Calculated properties

Task: estimate the r²SCAN result for SrIn₄As₂ (C2/m, no. 12).
Answer: mean distance from the Sr site to its 14 nearest neighbours 3.570 Å

Task: estimate the r²SCAN result for SrO₄ (strontium superoxide) (C2/c, no. 15).
Answer: mean distance from the Sr site to its 14 nearest neighbours 2.796 Å